- barium nickel germanide BaNiGe3 [Fmm2]: DFT-LDA N(E) within ~0.4 eV of EF 0.378 states/eV per atom
- Mg-Zr-Bi compound MgZr6Bi2 [P31m], neutral Mg_{i} center, 27-atom cell: GGA-PBEsol N(E) within ~0.4 eV of EF 0.807 states/eV per atom
- Ag, Ge_{Ag} center, 1 in 27: SCAN+rVV10 (remark: doubtful) N(E) within ~0.4 eV of EF 0.266 states/eV per atom
- Hf-Bi compound HfBi2 [P4/nmm]: HSE06 hybrid DFT (remark: doubtful) N(E) within ~0.4 eV of EF 0.294 states/eV per atom